TaNb2TiC4 (P4/mmm)
functional: r²SCAN
electronic density of states near the Fermi level (within about 0.4 eV): 0.316 states/eV per atom

Fe3RuP4 (C2)
functional: r²SCAN
bulk modulus: 212 GPa

FeSi-type osmium monosilicide (P213)
functional: GGA-PBEsol
remark: doubtful: two programs disagree under PBEsol
conduction-band effective mass: 1.55 m_e

In4Ga4As3Sb5 (P1), S substituting for As (site 2 of 2), 1 in 6
functional: DFT-LDA
remark: doubtful
substitution energy: -0.5 eV

Co3FeSc2 (R-3m), Au_Fe center, 1-in-4 replacement
functional: GGA-PBEsol
electronic density of states near the Fermi level (within about 0.4 eV): 1.122 states/eV per atom
DOS spin polarization near EF: -31.79 %
net μ_spin per cell: 13.74 μB
maximum local spin moment: 1.913 μB

HgBe3Te2S2 (Cmm2)
functional: HSE
volume per atom: 21 Å³/atom

InK4Br5 (I4/m), (001) surface plane, film thickness 9.8 Å
functional: HISS
calculated Eg: 4.2 eV

Bi2In3Sr2 (C2/m), (110) surface plane, film thickness 9.5 Å
functional: rVV10
work function φ: 3.5 eV

RuPS (P21/c), (100) surface plane, film thickness 10.7 Å
functional: HISS+SOC
calculated minimum direct band gap: 1.214 eV

ZrHfCS (P-3m1), neutral V_S center, 32-atom supercell
functional: HISS
electronic density of states near the Fermi level (within about 0.4 eV): 0.207 states/eV per atom

Al2Ag2STe3 (C2), Br_S center, 1-in-4 replacement
functional: r2SCAN+D3(BJ)
substitution energy: 2.0 eV

MgFr2SeS (Ima2)
functional: r²SCAN
volume per atom: 37 Å³/atom

Ta4Nb4Mo (I4/mmm), (100) surface, 9.8 Å film
functional: r2SCAN+SOC
electronic density of states near the Fermi level (within about 0.2 eV): 0.939 states/eV per atom

Heusler Ni2LiGe, Zn_Ni center, 1-in-16 replacement
functional: r²SCAN
substitution energy: 0.6 eV

BaPt3Cu2 (P6/mmm), neutral Cu-on-Pt antisite, 36-atom cell, from the pure elements
functional: r2SCAN+SOC
remark: doubtful: it includes the strain energy of another functional's geometry
E_f: 0.7 eV

Zn2Au2YMg (P-3m1), (11-20) surface plane, film thickness 8.9 Å
functional: DFT-LDA
remark: doubtful: it includes the strain energy of another functional's geometry
E_surf: 1.7 J/m^2